DFT results

Calculations on TaMnPt6 (P4/mmm) with r²SCAN yield a net spin moment of 0.62 Bohr magnetons per atom.
With TASK, we obtain for a (11-20) slab of Rb2NaMnH6 (P-3m1) (11.9 Å film) a net spin moment of 0.40 Bohr magnetons per atom.
With PBEsol, we obtain for a (10-10) slab of FeCo8Ni3 (P-31m) (11.1 Å film) a net spin moment of 1.49 Bohr magnetons per atom.
With r2SCAN+rVV10, we obtain for the (001) surface of Pb2RuBiO6 (P21/c) (12.5 Å film) (remark: not the ground state) a net spin moment of 0.30 Bohr magnetons per atom.
With MS-PBEl, we obtain for a (110) slab of Mg2TiAu3 (P4/mmm) (8.9 Å film) a net spin moment of 0.21 Bohr magnetons per atom.
With r²SCAN, we obtain for Mn4Fe2GeSi (P-4m2) a net spin moment of 1.68 Bohr magnetons per atom.
Calculations on a (10-10) slab of Y2MnGa3 (P63/mmc) (9.5 Å film) with HSE06 yield a net spin moment of 0.64 Bohr magnetons per atom.
Calculations on a (010) slab of Fe11Si (Cmmm) (17.7 Å film) with r²SCAN yield a net spin moment of 2.37 Bohr magnetons per atom.
Calculations on Pt2Fe3Si2 (C2/m) with HSE06 (remark: doubtful: it relaxed to a cell whose proportions differ from the given one's by over 8%) yield a net spin moment of 1.31 Bohr magnetons per atom.
With r2SCAN+rVV10, we obtain for Ti4RhCo (P4/mmm) a net spin moment of 0.08 Bohr magnetons per atom.
With r²SCAN, we obtain for a (110) slab of RuCo2GeSi2 (P4mm) (8.1 Å film) a net spin moment of 0.24 Bohr magnetons per atom.
Calculations on MnCoFe2Pd6Ni6 (I4mm) with LAK yield a net spin moment of 1.19 Bohr magnetons per atom.
With vdW-DF2, we obtain for SmB2C2 (P4/mbm) a net spin moment of 1.12 Bohr magnetons per atom.
With PBEsol+SOC, we obtain for PrCu2Sn2 (P4/nmm) a net spin moment of 0.43 Bohr magnetons per atom.
With PBEsol, we obtain for Mn2AlZn (P4/mmm) a net spin moment of 1.15 Bohr magnetons per atom.
With r²SCAN, we obtain for Ti4Co3Pt (C2/m) (remark: doubtful) a net spin moment of 0.55 Bohr magnetons per atom.
Calculations on a 2D slab of VSnPtSe6 (Cm) (2 layers) with r2SCAN+D3(BJ) yield a net spin moment of 0.11 Bohr magnetons per atom.
With PBEsol, we obtain for CrZn4 (I4/m) a net spin moment of 0.69 Bohr magnetons per atom.
With HSE06, we obtain for Rb2Cu2Mn2Te3S (C2) (remark: not the ground state) a net spin moment of 1.00 Bohr magnetons per atom.
With HSE06, we obtain for a (11-20) slab of CrTiHfN3 (P3m1) (6.1 Å film) (remark: not the ground state; doubtful: the cells may be in different spin or electronic states, so their differences needn't come from the stated change) a net spin moment of 0.34 Bohr magnetons per atom.
With MS-PBEl, we obtain for a (110) slab of MnFeAs (F-43m) (3.8 Å film) (remark: doubtful) a net spin moment of 0.65 Bohr magnetons per atom.
With r²SCAN, we obtain for a (100) slab of MnNi3 (I4/mmm) (5.2 Å film) (remark: not the ground state) a net spin moment of 1.52 Bohr magnetons per atom.
Calculations on CoAg2Al2 (R3m) with LDA yield a net spin moment of 0.25 Bohr magnetons per atom.
With HSE06, we obtain for a (10-11) slab of IrCo (R-3m) (6.8 Å film) (remark: doubtful: the cells may be in different spin or electronic states, so their differences needn't come from the stated change) a net spin moment of 1.05 Bohr magnetons per atom.